Computed values

amorphous Ga-Zn-O with Ga:Zn = 1:5, Zn atom (bonded to 3 O; to 4 O without the defect; 1.51 Å from the defect) at an O vacancy (charge 0; the missing O was bonded to 4 Zn; nearest metals Zn at 1.5 Å, Zn at 1.5 Å, Zn at 1.9 Å, Zn at 2.4 Å and Zn at 3.4 Å)
functional: LAK on r2SCAN geometries
remark: such values missed their lab check; a learned potential made the glass
C_Q (e²qQ/h) of ⁶⁷Zn: 12.2 MHz

amorphous Ga-Zn-O with Ga:Zn = 1:2, Zn atom (bonded to 4 O; 3.62 Å from the defect) at interstitial H (charge -1; as H on metal; nearest metals Zn at 1.6 Å, Ga at 2.9 Å, Zn at 3.0 Å, Zn at 3.2 Å and Ga at 3.4 Å)
functional: LAK on r2SCAN geometries
remark: such values missed their lab check; a learned potential made the glass; usually not the lowest form at this charge
C_Q (e²qQ/h) of ⁶⁷Zn: 49.6 MHz